Calculated properties

| crystal | symmetry | method | wavelength of the reflectance dip [nm] | reflectivity at the bottom of the spectral dip [%] |
|---|---|---|---|---|
| SrLa4Al5 | No. 123 | r2SCAN | 580 | 57 |
| La2Ni4Sb3P | No. 115 | r2SCAN | 390 | 38 |
| Ba2PtAgN | No. 123 | r2SCAN+rVV10 | 560 | 34 |
| AuSb2P | No. 8 | r2SCAN | 550 | 65 |
| HfPtGa | No. 189 | r2SCAN | 670 | 48 |
| La2AgAu3Si4 | No. 115 | r2SCAN | 690 | 48 |
| Mg5Sn6 | C2/m | r2SCAN | 520 | 63 |
| CaAgGa | No. 62 | r2SCAN | 740 | 56 |